{"formula": "amorphous SiO2 surface with an OH density of 4.1 nm⁻²", "case": "reaction O-[C5H13O2Si]* + Ru(EtCp)(dmpd) → O-Ru(EtCp)* + [C5H13O2Si]dmpd (Ru(EtCp)(dmpd) = (2,4-dimethylpentadienyl)(ethylcyclopentadienyl)ruthenium) at a full inhibitor layer of trimethoxy(propyl)silane (bound by Si(nPr)(OMe)3 + H* → SiC5H13O2* + CH4O; 2.8 per nm²), supercell area 1.45 nm², p_gas = 10 Pa", "xc": "transition-state theory on r2SCAN+rVV10", "remark": "not checked against measurements; a structure isn't fully relaxed; from a constrained structure, not a true saddle; one patch of a glass that a learned potential made; the slab has a lower form; with estimated vibrations", "log10 of the pre-exponential factor for the reaction from the adsorbed state in s⁻¹ at 250 °C": 13.4, "lg(k/s⁻¹) for the reaction starting from the adsorbed state, 250 °C": -39.2}